Simulation summary

Li2Sc2NpS6 (space group #12) by DFT (r2SCAN) => electron DOS effective mass 6.5 m_e, CB effective density of states at room temperature 4.1e+20 per cm³, spacing of the two lowest conduction bands in the spin channel of the CBM 0.02 eV, hole effective mass m_h* 10 m_e, density of states effective mass of holes 10 m_e, VB effective density of states at room temperature 8.3e+20 per cm³